With N12-SX, we obtain for a CdCu2SiSSe3(010) slab (No. 8) (slab thickness = 4.0 Å) a conduction band minimum below the vacuum level of 3.3 eV.
With PBEsol, we obtain for a GaCdAsS(11-20) slab (No. 160) (slab thickness = 8.1 Å) a conduction band minimum below the vacuum level of 3.9 eV.